Crystal & Case & Theory & Remark & Initial-state chemical shift of the Zn 1s binding energy from its mean in the defect-free film [eV] & Zn 1s binding energy shift without final-state effects, relative to the same atom in the absence of the defect [eV] \\
\hline
amorphous Ga-Zn oxide (Ga:Zn = 1:2) & Zn atom (bonded to 4 O; 3.11 Å from the defect) at an O vacancy (charge +2; the missing O was bonded to 1 Ga and 3 Zn; nearest metals Ga at 1.8 Å, Zn at 2.2 Å, Zn at 2.3 Å, Zn at 2.3 Å and Zn at 3.1 Å) & r2SCAN meta-GGA & not checked against measurements; a learned potential made the glass; without the cell's charged background, about 0.2 eV higher per unit of positive charge; with the core hole its sign may differ & -0.46 & 0.20 \\
amorphous indium zinc oxide with an atomic In:Zn ratio of 1:2 & Zn atom (bonded to 3 O and 1 H; to 4 O without the defect; 1.71 Å from the defect) at an O vacancy holding one H (charge +1; as H on metal; the missing O was bonded to 1 In and 3 Zn; nearest metals Zn at 1.7 Å, Zn at 2.0 Å, Zn at 2.3 Å, In at 2.8 Å and In at 3.1 Å) & r2SCAN meta-GGA & not checked against measurements; a learned potential made the glass; includes a lasting rearrangement of the glass; without the cell's charged background, about 0.2 eV higher per unit of positive charge; with the core hole its sign may differ & 0.54 & 0.72 \\
amorphous gallium zinc oxide with an atomic Ga:Zn ratio of 1:1 & Zn atom (bonded to 4 O; 3.80 Å from the defect) at an O vacancy holding one H (charge -1; as H on metal; the missing O was bonded to 1 Ga and 2 Zn; nearest metals Zn at 1.5 Å, Zn at 2.1 Å, Ga at 2.7 Å, Ga at 2.9 Å and Ga at 3.4 Å) & r2SCAN meta-GGA & not checked against measurements; a learned potential made the glass; metals trap two of the electrons; without the cell's charged background, about 0.2 eV higher per unit of positive charge; with the core hole its sign may differ & 0.15 & -0.12 \\
amorphous In-Ga-Zn-O (In:Ga:Zn = 1:3:6) & Zn atom (neighbours O at 1.88, 1.90, 1.92 and 2.21 Å; nearest metal Zn at 2.94 Å; 2.33 Å from the defect) at interstitial H (charge +1; as a hydroxyl; nearest metals Zn at 2.3 Å, Ga at 2.5 Å, Ga at 2.6 Å, Zn at 2.7 Å and Ga at 3.1 Å) & r2SCAN meta-GGA & not checked against measurements; a learned potential made the glass; without the cell's charged background, about 0.2 eV higher per unit of positive charge; with the core hole its sign may differ & 0.23 & 0.70 \\
amorphous Ga-Zn oxide (Ga:Zn = 2:1) & Zn atom (with a share of the trapped electrons; neighbours O at 1.94, 2.12 and 2.13 Å; nearest metal Ga at 2.39 Å; 4.01 Å from the defect) at interstitial H (charge -1; as a hydroxyl; nearest metals Ga at 2.5 Å, Zn at 2.5 Å, Ga at 2.5 Å, Ga at 2.7 Å and Ga at 2.8 Å) & r2SCAN meta-GGA & not checked against measurements; a learned potential made the glass; metals trap two of the electrons; without the cell's charged background, about 0.2 eV higher per unit of positive charge; with the core hole its sign may differ & 0.82 & 0.11 \\
amorphous In-Ga-Zn-O (In:Ga:Zn = 1:1:2) & Zn atom (neighbours O at 1.93, 1.99 and 2.02 Å; H at 1.68 Å; nearest metal In at 3.09 Å; 1.68 Å from the defect) at an O vacancy holding one H (charge -1; as H on metal; the missing O was bonded to 2 In and 2 Zn; nearest metals Zn at 1.9 Å, In at 2.1 Å, Zn at 2.7 Å, In at 3.0 Å and Ga at 3.2 Å) & r2SCAN meta-GGA & not checked against measurements; a learned potential made the glass; metals trap two of the electrons, and in HSE06 such forms are almost never as stable as charge +1; without the cell's charged background, about 0.2 eV higher per unit of positive charge; with the core hole its sign may differ & 0.94 & 0.81 \\
low-density amorphous InGaZnO$_4$ (5.24 g/cm³) & Zn atom (bonded to 4 O; 3.02 Å from the defect) at an O vacancy holding two H (charge 0; as two H on metals; the missing O was bonded to 1 In, 1 Ga and 1 Zn; nearest metals Ga at 1.7 Å, Zn at 2.0 Å, In at 2.6 Å, Zn at 3.0 Å and In at 3.6 Å) & r2SCAN meta-GGA & not checked against measurements; a learned potential made the glass; includes a lasting rearrangement of the glass; with the core hole its sign may differ & 0.52 & 0.12 \\
amorphous In-Ga-Zn oxide (In:Ga:Zn = 2:1:1) & Zn atom (bonded to 5 O; to 4 O without the defect; 3.49 Å from the defect) at an O vacancy (charge 0; the missing O was bonded to 1 In and 2 Ga; nearest metals Ga at 1.1 Å, Ga at 1.7 Å, In at 2.6 Å, In at 3.0 Å and Zn at 3.3 Å) & r2SCAN meta-GGA & not checked against measurements; a learned potential made the glass; with the core hole its sign may differ & -0.25 & 0.00 \\
amorphous gallium zinc oxide with an atomic Ga:Zn ratio of 1:5 & Zn atom (bonded to 5 O; 3.64 Å from the defect) at interstitial H (charge -1; as a hydroxyl; nearest metals Zn at 2.5 Å, Zn at 2.5 Å, Zn at 3.3 Å, Zn at 3.4 Å and Zn at 3.6 Å) & r2SCAN meta-GGA & not checked against measurements; a learned potential made the glass; it may ionize in a larger cell; metals trap two of the electrons, and in HSE06 such forms are almost never as stable as charge +1; without the cell's charged background, about 0.2 eV higher per unit of positive charge; with the core hole its sign may differ & 0.29 & 0.01 \\
amorphous In-Zn oxide (In:Zn = 1:5) & Zn atom (bonded to 4 O; 3.99 Å from the defect) at interstitial H (charge -1; as a hydroxyl; nearest metals Zn at 2.2 Å, Zn at 2.3 Å, Zn at 2.4 Å, Zn at 2.4 Å and Zn at 2.5 Å) & r2SCAN meta-GGA & not checked against measurements; a learned potential made the glass; metals trap two of the electrons, and in HSE06 such forms are almost never as stable as charge +1; includes a lasting rearrangement of the glass; without the cell's charged background, about 0.2 eV higher per unit of positive charge; with the core hole its sign may differ & 0.17 & -0.31 \\
amorphous In-Ga-Zn-O (In:Ga:Zn = 5:1:3) & Zn atom (neighbours O at 1.99, 2.03, 2.04 and 2.21 Å; H at 1.66 Å; nearest metal In at 2.99 Å; 1.66 Å from the defect) at an O vacancy holding one H (charge -1; as H on metal; the missing O was bonded to 3 In and 1 Zn; nearest metals In at 1.6 Å, In at 2.0 Å, Zn at 2.1 Å, In at 2.7 Å and In at 3.4 Å) & r2SCAN meta-GGA & not checked against measurements; a learned potential made the glass; it may ionize in a larger cell; metals trap two of the electrons, and in HSE06 such forms are almost never as stable as charge +1; without the cell's charged background, about 0.2 eV higher per unit of positive charge; with the core hole its sign may differ & 0.02 & 0.13 \\
amorphous In-Ga-Zn-O (In:Ga:Zn = 1:1:4) & Zn atom (bonded to 4 O; 3.32 Å from the defect) at interstitial H (charge -1; as H on metal; nearest metals Zn at 1.9 Å, In at 1.9 Å, Zn at 2.2 Å, Zn at 2.5 Å and Zn at 3.2 Å) & r2SCAN meta-GGA & not checked against measurements; a learned potential made the glass; usually not the lowest form at this charge; includes a lasting rearrangement of the glass; without the cell's charged background, about 0.2 eV higher per unit of positive charge; with the core hole its sign may differ & -0.43 & 0.05 \\